First-principles data

With HSE06-D3(BJ)//r2SCAN+rVV10 with a CCSD(T) cluster correction, we obtain for the etch step (*Ge)(*Si)GeF2 + HF(g) → (*Ge)GeF3 + *SiH (HF breaking the Ge-Si back bond; once the site has reacted with 1 HF) on Si0.5Ge0.5(100)-2×1 with one H saturating the dangling bond of each dimer atom (Ge with initial-state bonds to F at 1.75 and 1.77 Å, to Si at 2.39 Å and to Ge at 2.43 Å, 2.39 Å bond cleaving, in a 1.22 nm² cell) (remark: not checked against measurements; one random arrangement of the alloy) an E_ads of the reactant (negative if bound) of -0.35 eV and a ΔE (separated reactants → product) of -0.19 eV.

With HSE06 hybrid DFT, we obtain for the Pt–Bi complex (Pt_Si–Bi_Si) in diamond cubic elemental silicon (charge 0, spin 1/2, about Cs symmetry, nucleus: Si with 3 Si at 2.34 Å and 1 Bi at 2.63 Å, 4.43 Å from the atom with the most spin) (remark: the ground state is unsure) a Voronoi spin population of the atom of 0.062 electrons, a net s-electron spin within the atom's projector augmented-wave sphere of 0.002 electrons, a net p-electron spin within the atom's projector augmented-wave sphere of 0.022 electrons and a d-projected spin magnetization within the atom's PAW sphere of 0.001 electrons.

Calculations on the step Mo(CH2CHCH2)4* + H* → Mo(CH2CHCH2)3* + CH3CHCH2* on Mo(110) with a preadsorbed H coverage of 11.4 nm⁻² (cell cross-section 1.75 nm^2) with harmonic transition-state theory on r2SCAN+rVV10//rev-vdW-DF2 (remark: the same calculation in rev-vdW-DF2 missed its lab check on clean surfaces' barriers; the barrier may be too high, as the path starts above the reactants' lowest state; an earlier saddle may be higher; may be too fast, as any rise to the separated fragments isn't counted) yield a log10 of the site-normalized forward rate constant in s⁻¹ at unit coverages, 200 °C of -14.2, a log10 of the site-normalized forward rate constant in s⁻¹ at unit coverages, 300 °C of -9.3 and a log10 of the site-normalized forward rate constant in s⁻¹ at unit coverages, 400 °C of -5.8.

Calculations on an Al-on-N antisite (Al_N) in wurtzite aluminium nitride (total magnetic moment 2 μB for q = +2 and 3 μB for q = +1) with DD-r2SCAN (remark: such values missed their lab check) yield a photoluminescence linewidth at 0 K for recombination of a conduction-band electron with the defect in charge state +2 of 0.49 eV and an emission FWHM at 0 K for hole capture in charge state +1 of 0.41 eV.

With r2SCAN on r2SCAN+rVV10 geometries, we obtain for 2H-MoSe2:V (P63/mmc, [V] = 6.7×10²⁰ cm⁻³, 4.17% of Mo sites) (layered bulk, neutral dopants in a periodic supercell, undoped r2SCAN+rVV10 lattice parameters, without SOC) (remark: the same calculation in HSE06 missed its lab check) a calculated band gap change of the undoped host at the same hole concentration in a jellium background of 0.009 eV.

With HSE06 on r2SCAN+rVV10 geometries, we obtain for antipolar orthorhombic (Pbca) HfO2 co-doped with 3.12 cat.% Si and 3.12 cat.% Ce (zero stress, one Hf30SiCeO64 special quasirandom structure (SQS)) (remark: not checked against measurements) a calculated VBM–CBM gap (counting any defect levels) of 3.98 eV.

Calculations on O2 adsorbed on Ir(211) precovered with 1.6 (Cp) per nm² (1.82 nm² cell) with RPBE//rev-vdW-DF2 (remark: the same calculation in rev-vdW-DF2 missed its lab check on clean surfaces) yield an energy of adsorption (negative = exothermic) of -2.00 eV.

With r2SCAN ΔSCF on r2SCAN+rVV10 geometries, we obtain for a surface Ga atom (bonded to 3 N, and to O of the adsorbate; level with the adsorbate-free surface's top heavy atom) beside intact adsorbed acetylacetone (enol) on bare GaN(10-10) (coverage 1.01 per nm²) (remark: its lab check passed, but had no case like this; at best metastable, as a reacted form is lower) a Ga 2p3/2 binding energy shift relative to the substrate peak of 0.29 eV, a ΔBE_initial(Ga 2p3/2) vs. substrate peak of 0.02 eV and a final-state contribution to the Ga 2p3/2 core-level shift relative to the substrate peak of 0.27 eV.

With PBEsol on r2SCAN geometries, we obtain for Ta-site Os (Os_Ta) in AlTa2C (space group P6_3/mmc) (remark: not checked against measurements) a solution energy of Os relative to bulk Os and bulk Ta of 2.07 eV.

Calculations on an O atom (neighbours Zn at 1.83 Å (which has 3 O), In at 2.19 Å (6 O), In at 2.25 Å (5 O); 2.84 Å from the defect) at an O vacancy (charge +1; the missing O was bonded to 2 In, 1 Ga and 1 Zn; nearest metals Zn at 1.9 Å, Ga at 2.0 Å, In at 2.5 Å, In at 2.7 Å and Ga at 3.2 Å) in a-InGaZnO (In:Ga:Zn = 4:1:1) with HSE06 on r2SCAN geometries (remark: a learned potential made the glass; the structure isn't a minimum in HSE06; this form is never the stable one in HSE06) yield a s-channel spin population in the atom's projector augmented-wave sphere of 0.003 electrons and an α minus β p-electron population in the atom's PAW sphere of 0.057 electrons.

With r2SCAN meta-GGA, we obtain for the C–Al complex (C_Ge–Al_Ge) in diamond-cubic germanium (space group Fd-3m) (lowest-energy configuration for each charge state) an Ω_rel for q = -1 with E_F at the valence-band maximum of -26.3 Å³, a ΔV_rel (q = -1, E_F = E_C) of -33.8 Å³, a dΔE_f/dε for (001) in-plane biaxial strain (positive in tension), q = -1, ε_F = 0 at the VBM of 153 meV/% and a strain derivative of the defect formation energy under uniaxial tension along [110], charge state -1, Fermi level at the VBM of 75 meV/%.

With r2SCAN+rVV10, we obtain for zinc blende GaN co-doped with 8.33% Li and 8.33% Ta on the cation sites (zero stress, one Ga40Li4Ta4N48 special quasirandom structure (SQS)) a mean Bader charge on Ga atoms of 1.64 e, a mean Bader charge on Ta atoms of 2.48 e, a mean Bader charge on Li atoms of 0.87 e and a mean Bader charge on N atoms of -1.65 e.

Calculations on a Si dangling bond (backed by three O) near the interface of SiO2 on Si0.5Ge0.5(001) strained to Si (3.6 Å into the amorphous SiO2 from interface 2, total charge 0, reaction: Si-Cl + H2O → Si-OH + HCl) with r2SCAN + transition-state theory with a kT/h prefactor (remark: one path at one site in one model; the reactants have a lower arrangement; not checked against measurements) yield a log10 of the ZPE-corrected forward rate constant in s⁻¹ at 125 °C of -1.4 and a log10 of the ZPE-corrected forward rate constant in s⁻¹ at 400 °C of 4.7.

With HSE06 on r2SCAN geometries, we obtain for an In atom (bonded to 5 O; 2.80 Å from the defect) at interstitial H (charge -1; as a hydroxyl; nearest metals In at 2.3 Å, In at 2.7 Å, In at 2.7 Å, In at 2.8 Å and In at 3.1 Å) in In2O3 in the amorphous state (remark: such values missed their lab check, which had only other elements; a learned potential made the glass; it may ionize in a larger cell; metals trap two of the electrons, and in HSE06 such forms are almost never as stable as charge +1; includes a lasting rearrangement of the glass) a ¹¹⁵In C_Q of 174 MHz.

Calculations on the reaction TiCl4 → TiCl3* + Cl* (dissociative adsorption) on bare GaAs(110) (1.35 nm² cell) with r2SCAN+rVV10 yield a Bader charge on the reacting Ga atom in the transition state of 0.93 e, a Bader charge on the reacting As atom in the transition state of -0.86 e, a Bader charge on the reacting Ti atom in the transition state of 1.91 e and a Bader charge on the reacting Cl atom in the transition state of -0.63 e.

With optB86b-vdW on r2SCAN geometries, we obtain for rhenium impurity atoms dissolved in tungsten monocarbide (space group P-6m2) (chemical potentials bounded by the elemental phases or spontaneous vacancy formation, competing compounds not considered) (remark: not checked against measurements) an activation energy for interstitial diffusion at equilibrium under W-rich conditions, referenced to the most stable site of 12.94 eV and an activation energy for interstitial diffusion at equilibrium under C-rich conditions, referenced to the most stable site of 13.43 eV.

Calculations on O interstitial near the amorphous HfO2/amorphous In2O3 interface (2.4 Å into the amorphous HfO2 from interface 1, bonded to 1 Hf + 2 O at charge +2, bonded to 2 Hf + 2 In at charge -2, Fermi level at the VBM of amorphous In2O3, against O2 molecules) with HSE06 hybrid DFT (remark: one site in one model; the defect moves or rebonds away from this site; not checked against measurements) yield a ΔE_f, charge state +1 of -0.25 eV, a ΔE_f, charge state 0 of 0.52 eV, a ΔE_f, charge state -1 of 2.56 eV and a ΔE_f, charge state -2 of 3.56 eV.

With r2SCAN meta-GGA, we obtain for an O atom (bonded to 1 In and 2 Ga; 3.62 Å from the defect) at interstitial H (charge -1; as H on metal; nearest metals Zn at 1.8 Å, In at 1.9 Å, Ga at 2.9 Å, Zn at 2.9 Å and In at 3.1 Å) in a-InGaZnO (In:Ga:Zn = 1:4:1) (remark: such values missed their lab check; a learned potential made the glass; usually not the lowest form at this charge) a C_Q (e²qQ/h) of ¹⁷O of 4.57 MHz and an EFG asymmetry parameter η of 0.67.

Calculations on a perfect crystal of fluorite CoSi2 (strained along the (111) normal at 0 K, transverse cell clamped, shear-free, in the smallest cell so no slip can occur) with RPBE (remark: not checked against measurements) yield an ideal tensile strength (ITS, max. normal stress) of 31.6 GPa.

With HSE06 hybrid DFT, we obtain for a Ga dangling bond (backed by three N) with Zn in place of the Ga near the interface of Al2O3 on Al0.25Ga0.75N(0001) (0.8 Å inside Al0.25Ga0.75N from interface 1, Al2O3/Al0.25Ga0.75N on the (0001) Ga face) (remark: one site in one model; shallow levels aren't counted) a thermodynamically stable charge state for all Fermi levels in the Al0.25Ga0.75N gap of 0.00 e.

With r2SCAN meta-GGA, we obtain for copper (space group Fm-3m) ([211] tensile deformation with full transverse and shear relaxation) (remark: this method missed its lab check; in r2SCAN an instability sets in before the peak) an ideal tensile strength (first maximum of the true stress) of 15.0 GPa and a normalised ideal strength σ_id/E of 0.094.

Calculations on Hf-site W (W_Hf) in hafnium zirconate (space group Cmmm) with r2SCAN with HSE06 band edges (remark: spin-orbit coupling matters here, and is left out; less sure for a partly filled d or f shell; a charge may not be stable; the carriers may be the host's own; the host's gap may be too narrow) yield a transition level (-/3-) above E_v of 5.13 eV and a transition level (-/3-) below E_c of 0.17 eV.

With r2SCAN+rVV10, we obtain for the band of the O-H stretch of weakly hydrogen-bonded OH bonded to Hf and Si (one mode per cell) at the reacting site after the step Al-O-H* + HfCl4 → Al-O-HfCl3* + HCl (earlier: AlMe3 monomer binds at O-H and loses Me as CH4, then H2O replaces the grafted group's Me with OH, releasing CH4 (twice)) on α-cristobalite SiO2(101) with 4.9 single silanols per nm² (1.6 nm² cell) (remark: not checked against measurements; the product may have lower forms) an infrared intensity per cell for polarization perpendicular to the surface of 5.2 km/mol.

Calculations on an extra Ir atom in densified amorphous SiO2 (total cell charge -1, mean over cells of the lowest-energy site) with r2SCAN meta-GGA (remark: the glass is a bond-switching model) yield an atoms-in-molecules (AIM) charge on Ir of -0.79 e and a total spin moment of the cell of 0.0 Bohr magnetons.

With r2SCAN ΔSCF on r2SCAN+rVV10 geometries, we obtain for a surface Al atom (bonded to 5 O, and to N of the adsorbate; 0.2 Å below the adsorbate-free surface's top heavy atom) beside intact adsorbed pyridine on bare alpha-Al2O3 (1-102) (adsorbed at an areal density of 0.82/nm²) an Al 2p3/2 binding energy shift relative to the substrate peak of -0.10 eV, a ΔBE_initial(Al 2p3/2) vs. substrate peak of -0.18 eV and a final-state contribution to the Al 2p3/2 core-level shift relative to the substrate peak of 0.08 eV.

With LAK on r2SCAN geometries, we obtain for an O atom (bonded to 3 In and 1 Zn; 3.39 Å from the defect) at interstitial H (charge -1; as H on metal; nearest metals Zn at 1.7 Å, In at 1.9 Å, In at 2.7 Å, In at 3.1 Å and In at 3.2 Å) in a-In-Zn-O (cation ratio In:Zn = 2:1) (remark: such values missed their lab check; a learned potential made the glass; usually not the lowest form at this charge; the sign means little, as η is near 1) a C_Q (e²qQ/h) of ¹⁷O of -1.92 MHz.

With LC-ωPBE-D3(BJ)/SMD//B3LYP-D4, we obtain for Si–O bond cleavage in the silicon oxynitride cluster model Si(NH2)2(OH)-OSiH3 by H3PO4 together with H3O⁺ in aqueous solution (3 additional explicit water molecules, 1 M preassociated etchant, associative pathway) (remark: this method missed its lab check) a reactant-complex free energy at 25 °C, referenced to the free reactants of -19.0 kJ mol⁻¹, a Gibbs free energy of the first transition state (Si-O bond formation and H transfer) relative to the separated reactants at 25 °C of -11.5 kJ mol⁻¹, a Gibbs free energy at 25 °C of adduct intermediate Int1 referenced to the infinitely separated reactants of -41.8 kJ mol⁻¹, a Gibbs free energy of the second transition state (H transfer) relative to the separated reactants at 25 °C of -20.4 kJ mol⁻¹, a ΔG(separated reactants → adduct Int2) at 25 °C of -27.2 kJ mol⁻¹ and a ΔG(separated reactants → H-transfer TS3) at 25 °C of -16.8 kJ mol⁻¹.

Calculations on an O atom (bonded to 2 Ga and 1 Zn; 3.53 Å from the defect) at interstitial H (charge -1; as H on metal; nearest metals Ga at 1.6 Å, Zn at 1.8 Å, Zn at 3.0 Å, Ga at 3.4 Å and Ga at 3.4 Å) in amorphous Ga-Zn oxide (Ga:Zn = 2:1) with r2SCAN meta-GGA (remark: such values missed their lab check; a learned potential made the glass; usually not the lowest form at this charge) yield a C_Q (e²qQ/h) of ¹⁷O of 5.63 MHz and an EFG asymmetry parameter η of 0.34.

Calculations on a surface Ru atom (bonded to 9 Ru, and to Cl of the adsorbate; level with the adsorbate-free surface's top heavy atom; one of 7 alike) beside reacted WCl6 (split into Cl4W (on Ru) and 2 × Cl (on Ru)) on adsorbate-free Ru(0001) (adsorbed at an areal density of 0.99/nm²) with r2SCAN ΔSCF on r2SCAN+rVV10 geometries (remark: its lab check passed, but had no case like this; other products may be lower) yield an E_B(Ru 3d5/2) (E_F = 0, calibrated to one experimental line) of 279.72 eV, a Ru 3d5/2 binding energy shift relative to the substrate peak of -0.28 eV, a ΔBE_initial(Ru 3d5/2) vs. substrate peak of -0.24 eV and a final-state contribution to the Ru 3d5/2 core-level shift relative to the substrate peak of -0.04 eV.

With r2SCAN+rVV10, we obtain for Pca2₁ Hf0.25Zr0.75O2 with 6.25% Y on cation sites, compensated by vacancies on 1.56% of O sites (stress-free, single Zr23Hf7Y2O63 special quasirandom structure, collective polarization reversal through the Pbcm intermediate with oxygen crossing the cation planes) a volume per cation site at the transition state of 33.31 Å³ and a calculated VBM–CBM gap (at the transition state) of 3.80 eV.

Calculations on H_O in the a-HfO2/a-SiO2 stack between TiN(001) contacts with 1.7 excess O per nm² (10.9 Å from the electrode's outer plane at interface 1 (with the amorphous HfO2) and 1.3 Å from the boundary between the oxides, in the amorphous HfO2, at a site bonded to 3 Hf, 8.6×10¹³ per cm²) with LAK (remark: one site in one model; includes a wider rearrangement of the stack; a lone defect's would differ; not checked against measurements) yield a formation energy with E_F at the electrode Fermi level, relative to H2 and O2 molecules of 5.91 eV.

Calculations on the reactant complex of the gas-phase oxidative addition Ru(Me-amd)2(CO) + CH3CH2I → Ru(Me-amd)2(C2H5)I(CO) (singlet; Me-amd: N,N'-dimethylacetamidinate) with PBE0-D3(BJ)//ωB97X-D3(BJ) (remark: not checked against measurements) yield a ΔH_298 with respect to the isolated reactants of -66.7 kJ mol⁻¹.